LiCu2TaSe4 (P-42m), W_Ta, 1 in every 4 substituted
functional: DFT-PBEsol
ΔE_sub: 2.4 eV

Pt2Pd5 (C2/m)
functional: WC
density of states N(E) averaged over approximately EF ± 0.2 eV: 1.998 states/eV per atom

(10-10)-oriented Pd2Bi surface (P-62m), slab thickness = 20.0 Å
functional: DFT (r2SCAN)
average nearest-neighbor distance: 2.747 Å
film thickness measured between the outermost atomic centers: 18.10 Å
minimum interatomic distance: 2.668 Å

(010)-oriented Li2PbO3 surface (C2/c), slab thickness = 9.3 Å
functional: HSEsol
electron affinity (EA): 3.7 eV

(11-20)-oriented SrIn2P2 surface (R-3m), slab thickness = 6.1 Å
functional: HSEsol
electron affinity (EA): 3.6 eV

SrAu4ZnIn (I-4m2), neutral V_In, 28 atoms per supercell
functional: r2SCAN+D4
density of states N(E) averaged over approximately EF ± 0.4 eV: 0.291 states/eV per atom

HfAuAl (P63/mmc), neutral Au interstitial, 36-atom cell, from the pure elements
functional: DFT-PBEsol
remark: doubtful: the cell's symmetry or starting geometry may have kept it from a lower structure
energy of formation: 3.1 eV

Rb2NbBr4I2 (I4/mmm), neutral V_Rb, 36 atoms per supercell
functional: rev-vdW-DF2
remark: doubtful: a missing or small moment may come from starting with too little spin, or none
density of states N(E) averaged over approximately EF ± 0.4 eV: 0.760 states/eV per atom

MgAuZn2 (I4/mmm)
functional: DFT (LDA)
remark: doubtful: it includes the strain energy of another functional's geometry
ΔEf: -0.3 eV per atom

SrBe2PAs (I4mm)
functional: DFT-PBEsol
lowest q = 0 optical phonon frequency ν_opt (minus sign if imaginary): 96.52 cm-1

(11-20)-oriented Ti2TaCu6 surface (P6/mmm), slab thickness = 10.9 Å
functional: DFT-PBEsol
vacuum work function: 4.9 eV

VSe2, ultrathin sheet
functional: hybrid DFT (HSE06)
theoretical largest gap near EF: 1.148 eV
theoretical E_LUMO − E_HOMO: 1.148 eV
largest atomic spin magnetic moment: 1.214 μ_B

BaGeAs (P-6m2)
functional: r2SCAN-L
density of states N(E) averaged over approximately EF ± 0.2 eV: 0.428 states/eV per atom
⟨vF⟩: 6.684 10⁵ m/s

V2Ti2O7 (P-1)
functional: DFT-PBEsol
remark: without LO-TO splitting
highest Γ-point phonon frequency: 707 cm-1

(101)-oriented Sc2BiO2 surface (I4/mmm), slab thickness = 10.5 Å
functional: HSE12
remark: doubtful: it includes the strain energy of another functional's geometry
E_surf: 0.9 J m⁻²

Cd2Hg2Mg3Zn3Se10 (Pm)
functional: vdW-DF3-opt2
theoretical E_gap: 0.4 eV